Calculated properties

Within PET-OMat-S (machine-learned potential), Hg1 Se2 Zn1 (space group P3m1) is found to have an incompressibility of 47 GPa.